Relaxed structures from a DFT study of the reaction AsH2C(CH3)3(g) + Cl* → AsHC(CH3)3* + HCl(g) (exchange with a surface group; the molecule's H atom bonds to the surface group's Cl atom, and the rest of the molecule stays on the surface) at a surface Ga atom on otherwise clean GaSb(110)

They can include metastable forms and reference structures, such as a clean host or a free molecule. Learned potentials proposed many of the starting structures, and made any amorphous part.

A slab (AsC4ClGa30H24Sb30), relaxed in r2SCAN+rVV10 with the first 24 atoms held:
90
Lattice="12.9505 0 0 0 12.2098 0 0 0 27.5" pbc="T T F"
H 2.158 3.586 6
H 6.475 3.586 6
H 10.792 3.586 6
H 2.158 9.691 6
H 6.475 9.691 6
H 10.792 9.691 6
H 0 0.906 6.122
H 4.317 0.906 6.122
H 8.634 0.906 6.122
H 0 7.011 6.122
H 4.317 7.011 6.122
H 8.634 7.011 6.122
Ga 0 0 7.404
Ga 4.317 0 7.404
Ga 8.634 0 7.404
Sb 2.158 4.579 7.404
Sb 6.475 4.579 7.404
Sb 10.792 4.579 7.404
Ga 0 6.105 7.404
Ga 4.317 6.105 7.404
Ga 8.634 6.105 7.404
Sb 2.158 10.684 7.404
Sb 6.475 10.684 7.404
Sb 10.792 10.684 7.404
Ga 2.163 2.958 9.497
Ga 6.468 2.972 9.518
Ga 10.793 2.965 9.515
Ga 2.165 9.082 9.524
Ga 6.475 9.08 9.519
Ga 10.788 9.078 9.518
Sb 0.001 1.44 9.58
Sb 4.319 1.434 9.585
Sb 8.629 1.452 9.572
Sb 4.318 7.55 9.581
Sb 0.002 7.559 9.569
Sb 8.632 7.551 9.576
Sb 2.169 4.484 11.664
Sb 6.471 4.475 11.708
Sb 10.788 4.476 11.702
Ga 4.328 6.021 11.72
Ga 8.628 6.005 11.702
Ga 12.947 5.999 11.683
Sb 2.162 10.575 11.723
Sb 6.484 10.582 11.708
Sb 10.776 10.596 11.698
Ga 0 12.106 11.712
Ga 4.324 12.108 11.723
Ga 8.625 12.137 11.709
Ga 2.192 2.916 13.801
Sb 8.619 7.554 13.848
Sb 12.941 7.608 13.793
Sb 4.355 1.413 13.88
Sb 8.615 1.477 13.864
Sb 12.943 1.454 13.862
Ga 10.787 2.998 13.92
Sb 4.332 7.543 13.866
Ga 6.466 9.111 13.931
Ga 10.763 9.115 13.91
Ga 6.458 3.036 13.951
Ga 2.195 9.107 13.958
Ga 12.739 5.677 15.505
Ga 0.011 11.649 15.533
Ga 8.617 11.664 15.526
Ga 8.613 5.577 15.559
Sb 2.184 4.624 15.847
Ga 4.324 11.812 15.807
Ga 4.535 6.004 16
Sb 10.748 4.244 16.314
Sb 6.487 4.266 16.309
Sb 6.491 10.341 16.275
Sb 2.153 10.356 16.291
Sb 10.786 10.377 16.262
H 1.968 3.566 17.171
Cl 4.324 7.252 17.814
As 4.539 1.036 17.941
H 3.972 2.432 18.013
H 5.974 1.389 18.224
H 4.055 10.448 19.028
H 1.994 11.954 18.962
C 3.963 0.313 19.707
C 2.439 0.359 19.747
H 2.06 1.378 19.653
H 5.561 11.037 19.745
C 4.472 11.089 19.808
H 4.233 2.229 20.713
H 2.097 12.172 20.708
C 4.559 1.191 20.802
H 5.65 1.169 20.788
H 4.173 10.672 20.775
H 4.229 0.819 21.777

A slab (AsC4ClGa30H24Sb30), relaxed in r2SCAN+rVV10 with the first 24 atoms held:
90
Lattice="12.9505 0 0 0 12.2098 0 0 0 27.5" pbc="T T F"
H 2.158 3.586 6
H 6.475 3.586 6
H 10.792 3.586 6
H 2.158 9.691 6
H 6.475 9.691 6
H 10.792 9.691 6
H 0 0.906 6.122
H 4.317 0.906 6.122
H 8.634 0.906 6.122
H 0 7.011 6.122
H 4.317 7.011 6.122
H 8.634 7.011 6.122
Ga 0 0 7.404
Ga 4.317 0 7.404
Ga 8.634 0 7.404
Sb 2.158 4.579 7.404
Sb 6.475 4.579 7.404
Sb 10.792 4.579 7.404
Ga 0 6.105 7.404
Ga 4.317 6.105 7.404
Ga 8.634 6.105 7.404
Sb 2.158 10.684 7.404
Sb 6.475 10.684 7.404
Sb 10.792 10.684 7.404
Ga 2.163 2.955 9.491
Ga 6.465 2.972 9.518
Ga 10.795 2.965 9.515
Ga 2.167 9.084 9.528
Ga 6.473 9.079 9.516
Ga 10.787 9.077 9.516
Sb 0.001 1.437 9.581
Sb 4.318 1.431 9.591
Sb 8.628 1.455 9.569
Sb 4.318 7.548 9.583
Sb 0.003 7.561 9.567
Sb 8.631 7.55 9.576
Sb 2.171 4.483 11.651
Sb 6.473 4.475 11.707
Sb 10.794 4.476 11.702
Ga 0.001 6.003 11.681
Ga 4.328 6.02 11.723
Ga 8.632 6.002 11.702
Sb 2.164 10.573 11.734
Sb 6.481 10.586 11.7
Sb 10.771 10.598 11.693
Ga -0.001 12.101 11.714
Ga 4.321 12.113 11.74
Ga 8.624 12.139 11.703
Ga 2.185 2.918 13.785
Sb 8.618 7.544 13.85
Sb 12.937 7.629 13.781
Sb 4.355 1.423 13.903
Sb 12.945 1.45 13.863
Sb 8.62 1.472 13.86
Ga 6.466 3.034 13.948
Ga 10.79 2.996 13.92
Sb 4.331 7.537 13.874
Ga 6.466 9.102 13.906
Ga 10.754 9.122 13.905
Ga 2.2 9.114 13.98
Ga 12.718 5.696 15.479
Ga 0.032 11.65 15.543
Ga 8.637 11.658 15.518
Ga 8.597 5.565 15.564
Sb 2.157 4.644 15.805
Ga 4.346 11.805 15.808
Ga 4.531 5.981 16.002
Sb 6.48 4.237 16.314
Sb 10.748 4.249 16.309
Sb 6.517 10.321 16.254
Sb 2.17 10.364 16.321
Sb 10.803 10.376 16.262
H 1.893 3.585 17.111
Cl 4.314 7.192 17.836
As 4.676 0.595 18.205
H 1.871 1.676 18.193
H 3.808 3.465 18.321
H 6.072 1.082 18.512
H 4.77 11.503 18.96
C 2.132 1.377 19.211
H 1.886 0.319 19.328
C 3.954 3.123 19.346
C 3.599 1.653 19.524
H 4.992 3.322 19.619
H 1.499 1.947 19.899
H 3.312 3.734 19.989
C 3.954 1.181 20.928
H 3.694 0.132 21.083
H 5.016 1.31 21.144
H 3.392 1.777 21.655

A slab (AsC4Ga30H23Sb30), relaxed in r2SCAN+rVV10 with the first 24 atoms held:
88
Lattice="12.9505 0 0 0 12.2098 0 0 0 27.5" pbc="T T F"
H 2.158 3.586 6
H 6.475 3.586 6
H 10.792 3.586 6
H 2.158 9.691 6
H 6.475 9.691 6
H 10.792 9.691 6
H 0 0.906 6.122
H 4.317 0.906 6.122
H 8.634 0.906 6.122
H 0 7.011 6.122
H 4.317 7.011 6.122
H 8.634 7.011 6.122
Ga 0 0 7.404
Ga 4.317 0 7.404
Ga 8.634 0 7.404
Sb 2.158 4.579 7.404
Sb 6.475 4.579 7.404
Sb 10.792 4.579 7.404
Ga 0 6.105 7.404
Ga 4.317 6.105 7.404
Ga 8.634 6.105 7.404
Sb 2.158 10.684 7.404
Sb 6.475 10.684 7.404
Sb 10.792 10.684 7.404
Ga 2.157 2.961 9.5
Ga 6.475 2.969 9.52
Ga 10.794 2.972 9.515
Ga 2.152 9.081 9.522
Ga 6.478 9.077 9.517
Ga 10.794 9.079 9.518
Sb 4.317 1.439 9.58
Sb 8.636 1.449 9.571
Sb 12.949 1.438 9.582
Sb -0.001 7.551 9.58
Sb 4.313 7.559 9.57
Sb 8.636 7.553 9.576
Sb 2.148 4.489 11.664
Sb 6.481 4.494 11.7
Sb 10.797 4.482 11.695
Ga 4.316 6.01 11.692
Ga 8.644 6.02 11.712
Ga 12.94 6.026 11.721
Sb 2.153 10.565 11.728
Sb 6.486 10.587 11.702
Sb 10.783 10.574 11.715
Ga 4.314 12.102 11.709
Ga 8.638 12.128 11.705
Ga 12.944 12.101 11.712
Sb 4.333 1.469 13.844
Sb 8.646 1.494 13.837
Ga 2.141 2.934 13.809
Sb 4.322 7.599 13.819
Sb 12.919 1.438 13.865
Ga 6.48 3.02 13.916
Ga 10.802 3.05 13.936
Sb 12.931 7.483 13.905
Sb 8.648 7.554 13.875
Ga 6.501 9.114 13.922
Ga 10.827 9.088 13.936
Ga 2.096 9.075 13.954
Ga 4.486 5.648 15.525
Ga 4.314 11.665 15.502
Ga 8.636 11.692 15.495
Ga 8.658 5.554 15.572
Ga 12.947 11.638 15.554
Sb 2.082 4.612 15.874
Ga 12.723 6.059 16.15
Sb 6.507 4.239 16.318
Sb 10.792 4.239 16.299
Sb 2.175 10.374 16.294
Sb 6.483 10.398 16.264
Sb 10.763 10.381 16.283
H 2.306 3.529 17.175
As 0.109 7.706 17.942
H 1.473 7.148 18.333
H 10.28 6.425 18.429
H 12.204 4.828 19.003
H 10.3 8.085 19.042
C 10.588 7.056 19.267
C 12.083 6.936 19.54
C 12.473 5.493 19.826
H 0.595 5.397 20.006
H 10.023 6.731 20.148
H 12.204 8.871 20.536
H 11.948 5.138 20.722
C 12.474 7.828 20.716
H 0.597 7.784 20.914
H 11.953 7.496 21.621

A slab (AsC4Ga30H23Sb30), relaxed in r2SCAN+rVV10 with the first 24 atoms held:
88
Lattice="12.9505 0 0 0 12.2098 0 0 0 27.5" pbc="T T F"
H 2.158 3.586 6
H 6.475 3.586 6
H 10.792 3.586 6
H 2.158 9.691 6
H 6.475 9.691 6
H 10.792 9.691 6
H 0 0.906 6.122
H 4.317 0.906 6.122
H 8.634 0.906 6.122
H 0 7.011 6.122
H 4.317 7.011 6.122
H 8.634 7.011 6.122
Ga 0 0 7.404
Ga 4.317 0 7.404
Ga 8.634 0 7.404
Sb 2.158 4.579 7.404
Sb 6.475 4.579 7.404
Sb 10.792 4.579 7.404
Ga 0 6.105 7.404
Ga 4.317 6.105 7.404
Ga 8.634 6.105 7.404
Sb 2.158 10.684 7.404
Sb 6.475 10.684 7.404
Sb 10.792 10.684 7.404
Ga 2.157 2.961 9.5
Ga 6.475 2.968 9.52
Ga 10.795 2.972 9.516
Ga 2.151 9.081 9.522
Ga 6.479 9.077 9.517
Ga 10.794 9.079 9.519
Sb 4.317 1.439 9.579
Sb 8.637 1.448 9.573
Sb 12.949 1.438 9.582
Sb -0.001 7.55 9.582
Sb 4.313 7.559 9.57
Sb 8.636 7.553 9.576
Sb 2.148 4.487 11.664
Sb 6.481 4.493 11.7
Sb 10.797 4.484 11.695
Ga 4.317 6.009 11.691
Ga 8.644 6.02 11.711
Ga 12.941 6.026 11.724
Sb 2.154 10.566 11.728
Sb 6.488 10.587 11.702
Sb 10.785 10.573 11.715
Ga 4.316 12.101 11.708
Ga 8.64 12.127 11.706
Ga 12.944 12.101 11.712
Sb 4.335 1.468 13.842
Sb 8.649 1.491 13.841
Ga 2.141 2.93 13.807
Sb 4.321 7.598 13.819
Sb 12.916 1.439 13.866
Ga 6.484 3.017 13.913
Ga 10.801 3.055 13.937
Sb 12.932 7.482 13.911
Sb 8.648 7.554 13.872
Ga 6.499 9.113 13.922
Ga 10.827 9.086 13.935
Ga 2.097 9.075 13.955
Ga 4.485 5.648 15.528
Ga 4.318 11.665 15.501
Ga 8.636 11.688 15.5
Ga 8.658 5.556 15.571
Ga 12.946 11.64 15.555
Sb 2.083 4.607 15.873
Ga 12.731 6.059 16.16
Sb 6.508 4.238 16.315
Sb 10.793 4.245 16.3
Sb 2.177 10.378 16.293
Sb 6.483 10.394 16.265
Sb 10.765 10.375 16.285
H 2.307 3.525 17.175
As 0.131 7.689 17.966
H 1.52 7.161 18.3
H 10.328 6.396 18.529
H 12.267 4.772 18.969
H 10.381 8.032 19.201
C 10.675 6.994 19.376
C 12.18 6.863 19.579
C 12.58 5.411 19.798
H 0.71 5.308 19.921
H 10.147 6.638 20.267
H 12.357 8.762 20.636
H 12.1 5.027 20.707
C 12.622 7.712 20.769
H 0.751 7.651 20.926
H 12.131 7.352 21.681

A slab (AsC4Ga30H23Sb30), relaxed in r2SCAN+rVV10 with the first 24 atoms held:
88
Lattice="12.9505 0 0 0 12.2098 0 0 0 27.5" pbc="T T F"
H 2.158 3.586 6
H 6.475 3.586 6
H 10.792 3.586 6
H 2.158 9.691 6
H 6.475 9.691 6
H 10.792 9.691 6
H 0 0.906 6.122
H 4.317 0.906 6.122
H 8.634 0.906 6.122
H 0 7.011 6.122
H 4.317 7.011 6.122
H 8.634 7.011 6.122
Ga 0 0 7.404
Ga 4.317 0 7.404
Ga 8.634 0 7.404
Sb 2.158 4.579 7.404
Sb 6.475 4.579 7.404
Sb 10.792 4.579 7.404
Ga 0 6.105 7.404
Ga 4.317 6.105 7.404
Ga 8.634 6.105 7.404
Sb 2.158 10.684 7.404
Sb 6.475 10.684 7.404
Sb 10.792 10.684 7.404
Ga 2.158 2.96 9.497
Ga 6.476 2.97 9.52
Ga 10.795 2.975 9.518
Ga 2.15 9.078 9.521
Ga 6.479 9.076 9.515
Ga 10.795 9.076 9.516
Sb 4.318 1.438 9.581
Sb 8.638 1.45 9.571
Sb 12.949 1.439 9.579
Sb 12.949 7.547 9.588
Sb 4.315 7.56 9.569
Sb 8.635 7.552 9.577
Sb 2.15 4.498 11.654
Sb 6.483 4.494 11.702
Sb 10.795 4.484 11.7
Ga 4.322 6.014 11.691
Ga 8.645 6.024 11.717
Ga 12.938 6.03 11.741
Sb 2.153 10.559 11.729
Sb 6.487 10.581 11.701
Sb 10.785 10.571 11.71
Ga 4.315 12.096 11.709
Ga 8.636 12.121 11.697
Ga 12.946 12.096 11.704
Sb 4.329 1.473 13.839
Sb 8.642 1.479 13.829
Sb 12.914 1.451 13.842
Ga 2.136 2.938 13.787
Sb 4.327 7.602 13.821
Ga 6.483 3.015 13.916
Ga 10.786 3.044 13.935
Sb 8.654 7.545 13.888
Sb 12.925 7.488 13.936
Ga 6.509 9.111 13.925
Ga 10.821 9.095 13.936
Ga 2.098 9.073 13.963
Ga 4.505 5.645 15.518
Ga 0 11.666 15.533
Ga 4.33 11.678 15.507
Ga 8.639 11.69 15.504
Ga 8.688 5.538 15.588
Sb 2.098 4.61 15.855
Ga 12.721 6.038 16.166
Sb 6.519 4.234 16.316
Sb 10.808 4.203 16.301
Sb 2.179 10.404 16.284
Sb 6.486 10.394 16.269
Sb 10.781 10.393 16.279
H 2.342 3.51 17.139
H 0.469 8.501 17.763
As 12.438 7.409 18.169
H 2.416 6.241 18.278
H 0.552 4.531 18.819
H 2.449 7.781 19.137
C 2.168 6.73 19.222
C 0.695 6.574 19.569
C 0.314 5.106 19.717
H 12.199 4.983 19.924
H 2.786 6.274 20.006
H 0.869 4.662 20.551
H 0.608 8.395 20.765
C 0.388 7.329 20.861
H 12.291 7.224 21.151
H 1.007 6.933 21.674

A slab (AsC4Ga30H23Sb30), relaxed in r2SCAN+rVV10 with the first 24 atoms held:
88
Lattice="12.9505 0 0 0 12.2098 0 0 0 27.5" pbc="T T F"
H 2.158 3.586 6
H 6.475 3.586 6
H 10.792 3.586 6
H 2.158 9.691 6
H 6.475 9.691 6
H 10.792 9.691 6
H 0 0.906 6.122
H 4.317 0.906 6.122
H 8.634 0.906 6.122
H 0 7.011 6.122
H 4.317 7.011 6.122
H 8.634 7.011 6.122
Ga 0 0 7.404
Ga 4.317 0 7.404
Ga 8.634 0 7.404
Sb 2.158 4.579 7.404
Sb 6.475 4.579 7.404
Sb 10.792 4.579 7.404
Ga 0 6.105 7.404
Ga 4.317 6.105 7.404
Ga 8.634 6.105 7.404
Sb 2.158 10.684 7.404
Sb 6.475 10.684 7.404
Sb 10.792 10.684 7.404
Ga 2.157 2.961 9.493
Ga 6.474 2.97 9.521
Ga 10.796 2.976 9.521
Ga 2.147 9.078 9.522
Ga 6.482 9.074 9.513
Ga 10.795 9.071 9.511
Sb 4.318 1.439 9.58
Sb 12.949 1.44 9.578
Sb 8.637 1.451 9.572
Sb -0.001 7.542 9.597
Sb 8.635 7.548 9.577
Sb 4.315 7.562 9.569
Sb 2.151 4.495 11.646
Sb 6.473 4.49 11.705
Sb 10.793 4.488 11.705
Ga 4.317 6.018 11.693
Ga 8.636 6.019 11.716
Sb 2.154 10.565 11.727
Sb 6.497 10.579 11.699
Sb 10.784 10.569 11.698
Ga 4.325 12.086 11.698
Ga 8.642 12.128 11.704
Ga 12.94 12.097 11.7
Ga 12.939 6.03 11.762
Ga 2.158 2.899 13.748
Sb 4.341 1.438 13.836
Sb 8.649 1.498 13.837
Sb 12.907 1.461 13.831
Sb 4.321 7.599 13.828
Ga 6.477 3.013 13.922
Sb 8.649 7.547 13.88
Ga 6.5 9.108 13.923
Ga 10.82 9.087 13.913
Ga 10.793 3.077 13.959
Sb 12.936 7.497 13.96
Ga 2.102 9.086 13.962
Ga 4.493 5.636 15.523
Ga 4.296 11.656 15.526
Ga 8.6 11.698 15.492
Ga 12.938 11.678 15.517
Ga 8.678 5.551 15.588
Sb 2.114 4.554 15.803
Ga 12.786 6.039 16.201
Sb 10.756 10.412 16.232
Sb 6.519 4.239 16.319
Sb 10.815 4.257 16.329
Sb 2.136 10.39 16.302
Sb 6.469 10.384 16.273
H 2.342 3.471 17.102
H 10.731 7.639 18.08
As 0.849 6.869 18.281
H 12.414 9.547 18.61
H 0.737 5.428 18.775
H 10.805 6.135 19.018
C 10.951 7.217 19.065
C 12.358 7.57 19.525
C 12.548 9.082 19.589
H 10.215 7.625 19.769
H 0.593 9.344 19.955
H 11.808 9.522 20.266
H 12.464 5.879 20.894
C 12.635 6.957 20.895
H 0.71 7.141 21.221
H 11.965 7.406 21.638

A slab (AsC4Ga30H23Sb30), relaxed in r2SCAN+rVV10 with the first 24 atoms held:
88
Lattice="12.9505 0 0 0 12.2098 0 0 0 27.5" pbc="T T F"
H 2.158 3.586 6
H 6.475 3.586 6
H 10.792 3.586 6
H 2.158 9.691 6
H 6.475 9.691 6
H 10.792 9.691 6
H 0 0.906 6.122
H 4.317 0.906 6.122
H 8.634 0.906 6.122
H 0 7.011 6.122
H 4.317 7.011 6.122
H 8.634 7.011 6.122
Ga 0 0 7.404
Ga 4.317 0 7.404
Ga 8.634 0 7.404
Sb 2.158 4.579 7.404
Sb 6.475 4.579 7.404
Sb 10.792 4.579 7.404
Ga 0 6.105 7.404
Ga 4.317 6.105 7.404
Ga 8.634 6.105 7.404
Sb 2.158 10.684 7.404
Sb 6.475 10.684 7.404
Sb 10.792 10.684 7.404
Ga 2.165 2.954 9.492
Ga 6.467 2.969 9.517
Ga 10.793 2.965 9.514
Ga 2.158 9.082 9.522
Ga 6.482 9.084 9.523
Ga 10.785 9.082 9.522
Sb 0.001 1.44 9.583
Sb 4.32 1.432 9.586
Sb 8.63 1.452 9.575
Sb 8.632 7.547 9.576
Sb 4.319 7.559 9.571
Sb 12.948 7.556 9.57
Sb 2.163 4.474 11.665
Sb 6.474 4.461 11.718
Sb 10.785 4.464 11.71
Ga 4.328 6.003 11.689
Ga 8.629 6.002 11.704
Ga 12.942 5.991 11.681
Sb 2.169 10.584 11.71
Sb 6.483 10.592 11.705
Sb 10.777 10.607 11.699
Ga 0.003 12.112 11.721
Ga 4.327 12.123 11.736
Ga 8.623 12.147 11.722
Ga 2.213 2.868 13.776
Sb 4.342 7.616 13.8
Sb 8.624 7.579 13.828
Sb 12.948 7.626 13.772
Sb 4.335 1.327 13.946
Sb 12.943 1.432 13.895
Sb 8.611 1.452 13.906
Ga 6.414 2.964 13.932
Ga 10.786 2.98 13.93
Ga 10.769 9.133 13.912
Ga 2.175 9.162 13.971
Ga 6.496 9.176 13.962
Ga 8.626 5.595 15.513
Ga 4.56 5.7 15.537
Ga 12.714 5.718 15.495
Ga 0.015 11.617 15.58
Ga 8.579 11.629 15.588
Sb 2.149 4.607 15.832
Ga 4.301 12.002 16.145
Sb 6.532 4.234 16.328
Sb 10.749 4.257 16.313
Sb 2.183 10.36 16.306
Sb 6.418 10.363 16.311
Sb 10.774 10.355 16.28
H 2.112 3.572 17.177
As 4.362 1.526 17.9
H 5.834 1.282 18.203
H 1.789 0.046 18.673
H 3.867 10.756 18.922
H 1.776 1.648 19.428
C 2.165 0.631 19.517
C 3.688 0.617 19.578
C 4.213 11.407 19.729
H 5.305 11.382 19.739
H 1.75 0.192 20.43
C 4.171 1.478 20.743
H 3.824 2.51 20.653
H 3.857 10.977 20.673
H 5.26 1.489 20.809
H 3.782 1.073 21.685
